[a dielectric-dependent hybrid+SOC] β-Ga2O3/β-(AlxGa1−x)2O3 (x = 0.625) heterojunction, pseudomorphic on β-Ga2O3(010) (remark: this method failed a lab check: barrier for holes): hole barrier from the first layer into the second = 0.057 eV
[HSE06+SOC] AlP1−xSbx (x = 0.4375)/ZnxCd1−xSe (x = 0.1875) heterojunction, pseudomorphic on InP(110): hole barrier from the first layer into the second = 0.798 eV, theoretical first layer's gap = 1.389 eV, theoretical second layer's gap = 1.460 eV
[a dielectric-dependent hybrid+SOC] PbTiO3/KNbO3 on SrTiO3(001): hole barrier from the first layer into the second = 1.111 eV, theoretical first layer's gap = 2.410 eV, theoretical second layer's gap = 2.983 eV
[HSE06+SOC] AlxGa1−xN (x = 0.1875)/GaN heterojunction, pseudomorphic on ZnO(0001) (remark: this method failed a lab check: barrier for holes): hole barrier from the first layer into the second = -0.095 eV
[a dielectric-dependent hybrid+SOC] SrHfO3/BaxCa1−xSnO3 (x = 0.5) heterojunction, pseudomorphic on Ba0.5Ca0.5SnO3(001): hole barrier from the first layer into the second = 0.248 eV, theoretical first layer's gap = 6.383 eV, theoretical second layer's gap = 4.005 eV
[HSE06+SOC] GaAs1−xPx (x = 0.1875)/Ge heterojunction, pseudomorphic on Ge(110): hole barrier from the first layer into the second = -0.645 eV, theoretical first layer's gap = 1.440 eV, theoretical second layer's gap = 0.716 eV
[a dielectric-dependent hybrid+SOC] KxAg1−xNbO3 (x = 0.5)/CaxPb1−xSnO3 (x = 0.5) heterojunction, pseudomorphic on Ca0.5Pb0.5SnO3(001): hole barrier from the first layer into the second = -0.334 eV, theoretical first layer's gap = 2.704 eV, theoretical second layer's gap = 3.340 eV
[HSE06+SOC] Al0.1875Ga0.8125As0.375Sb0.625/GaSb heterojunction, pseudomorphic on GaSb(001): hole barrier from the first layer into the second = -0.146 eV, theoretical second layer's gap = 0.589 eV
[a dielectric-dependent hybrid+SOC] SrSnO3/KTaxNb1−xO3 (x = 0.25) heterojunction, pseudomorphic on SrSnO3(001): hole barrier from the first layer into the second = -0.695 eV, theoretical first layer's gap = 4.281 eV, theoretical second layer's gap = 2.920 eV
[HSE06+SOC] Hg0.1875Zn0.8125S0.8125Te0.1875/Ge on Ge(110): hole barrier from the first layer into the second = -1.318 eV, theoretical first layer's gap = 1.873 eV, theoretical second layer's gap = 0.716 eV
[HSE06+SOC] ZnSe/GaAs1−xPx (x = 0.4375) heterojunction, pseudomorphic on ZnSe(110): hole barrier from the first layer into the second = -0.795 eV, theoretical first layer's gap = 2.323 eV, theoretical second layer's gap = 1.607 eV
[a dielectric-dependent hybrid+SOC] KNbO3/SrxPb1−xHfO3 (x = 0.5) heterojunction, pseudomorphic on Sr0.5Pb0.5HfO3(001): hole barrier from the first layer into the second = -0.467 eV, theoretical first layer's gap = 2.697 eV, theoretical second layer's gap = 4.271 eV
[a dielectric-dependent hybrid+SOC] LaScO3/KNbxSb1−xO3 (x = 0.5) heterojunction, pseudomorphic on BiAl0.25Sc0.75O3(001): hole barrier from the first layer into the second = 0.392 eV, theoretical first layer's gap = 6.208 eV, theoretical second layer's gap = 4.606 eV
[a dielectric-dependent hybrid+SOC] Ba0.5Sr0.5Zr0.25Hf0.75O3/CaxPb1−xZrO3 (x = 0.5) heterojunction, pseudomorphic on Ba0.5Sr0.5Zr0.25Hf0.75O3(001): hole barrier from the first layer into the second = -1.287 eV, theoretical first layer's gap = 5.857 eV, theoretical second layer's gap = 4.360 eV
[HSE06+SOC] Ge/In0.4375Al0.4375Ga0.125P heterojunction, pseudomorphic on Ge(110): hole barrier from the first layer into the second = 1.282 eV, theoretical first layer's gap = 0.716 eV, theoretical second layer's gap = 2.187 eV
[HSE06+SOC] Ge/MgS heterojunction, pseudomorphic on MgS(110): hole barrier from the first layer into the second = 3.323 eV, theoretical first layer's gap = 0.713 eV, theoretical second layer's gap = 4.539 eV
[a dielectric-dependent hybrid+SOC] SrTiO3/BiAlxSc1−xO3 (x = 0.25) heterojunction, pseudomorphic on SrTiO3(001): hole barrier from the first layer into the second = -0.722 eV, theoretical first layer's gap = 3.447 eV, theoretical second layer's gap = 3.411 eV
[a dielectric-dependent hybrid+SOC] LaScO3/Ba0.5Ca0.5SnO3 on LaScO3(001): hole barrier from the first layer into the second = 0.677 eV, theoretical first layer's gap = 6.168 eV, theoretical second layer's gap = 3.963 eV
[HSE06+SOC] In0.1875Al0.6875Ga0.125N/AlxGa1−xN (x = 0.25) heterojunction, pseudomorphic on GaN(10−10) (remark: this method failed a lab check: barrier for holes): hole barrier from the first layer into the second = -0.185 eV
[HSE06+SOC] Ge/ZnxCd1−xSe (x = 0.75) heterojunction, pseudomorphic on GaAs(110): hole barrier from the first layer into the second = 1.401 eV, theoretical first layer's gap = 0.711 eV, theoretical second layer's gap = 1.978 eV
[a dielectric-dependent hybrid+SOC] β-AlxIn1−xGaO3 (x = 0.75)/β-Al0.5In0.25Ga1.25O3 heterojunction, pseudomorphic on β-Ga2O3(−201) (remark: this method failed a lab check: barrier for holes): hole barrier from the first layer into the second = -0.103 eV
[a dielectric-dependent hybrid+SOC] β-AlIn0.25Ga0.75O3/β-Ga2O3 on β-AlIn0.25Ga0.75O3(−201) (remark: this method failed a lab check: barrier for holes): hole barrier from the first layer into the second = -0.025 eV
[a dielectric-dependent hybrid+SOC] LaScO3/Sr0.5Pb0.5ZrO3 on LaScO3(001): hole barrier from the first layer into the second = -0.851 eV, theoretical first layer's gap = 6.168 eV, theoretical second layer's gap = 4.166 eV
[a dielectric-dependent hybrid+SOC] KNbxSb1−xO3 (x = 0.25)/PbSnxTi1−xO3 (x = 0.5) heterojunction, pseudomorphic on SrTiO3(001): hole barrier from the first layer into the second = -1.492 eV, theoretical first layer's gap = 3.645 eV, theoretical second layer's gap = 3.077 eV